At the PET-OMat-S (machine-learned potential) level, ZrAu2Al in P63/mmc shows a lowest zone-center optical phonon frequency (negative if imaginary) of 55.27 cm-1.